When BiPb2NbO6 (Amm2) is calculated with LDA, the mean atomic volume is 16.0 Å3/atom.

When La2Cu2AlInGa4 (Pmm2) is calculated with r2SCAN, the lattice constant a is 4.297 Å, the cell parameter along the b axis is 4.315 Å, the c-axis lattice parameter is 10.73 Å, the density ρ is 6.894 g cm⁻³, the mean nearest-neighbour (NN) spacing is 2.605 Å and the minimum first-shell distance around Ga is 2.399 Å.

We ran PBEsol on KLiTeBr4Cl2 (C2) and found that its mean bond length between the K site and its 6 nearest neighbours is 3.226 Å.

When NbVS2Se2 (P-3m1) is calculated with rVV10, the mean atomic volume is 20.3 Å3/atom.

We ran PBEsol on MgGeF6 (P-31c) and found that its mean atomic volume is 11.6 Å3/atom.

When La2Zr2O7 (Fd-3m) (+2.4% biaxial strain parallel to (111), zero out-of-plane strain) is calculated with r2SCAN (remark: doubtful), the hole effective mass (harmonic mean over directions) is 0.905 m_0.

We ran PET-OMat-S (machine-learned potential) on SnGe5SeTe5 (Pm) and found that its lowest optical phonon frequency at Γ (imaginary shown as negative) is 45.92 cm-1.

When InS (Pnnm) (+1.12% [010]/[100] shear strain) is calculated with MACE-MPA-0 (machine-learned potential), the energy difference ΔE with respect to the unstrained lattice is 0.207 meV atom⁻¹ and the shearing stress is 0.240 GPa.

We ran GFN1-xTB (tight binding) on PbGe2Si5 (Pmm2) and found that its bulk modulus B is 68 GPa.

We ran r2SCAN on K2ScH5 (P4/mmm) and found that its bulk modulus B is 16 GPa.

We ran PBEsol on AgCu (P4/mmm) and found that its formation energy is 0.10 eV/atom.

We ran r2SCAN on HfTi2Ni4Sb4 (Ama2) (fixed HfTi2Pt4Sb4 cell) and found that its electron band mass is 0.78 m_0.